Compound & Symmetry & System & Functional & Enthalpy of solution of Ge substituting for Si [eV] & Enthalpy of solution of Ge substituting for Si at the solubility limit [eV] & Misfit volume of substitutional germanium on the silicon sublattice [Å^3] \\
\hline
WSi$_{2}$ & C2/m & single germanium impurity atom & GGA-PBEsol & 0.25 & 0.25 & 2.3 \\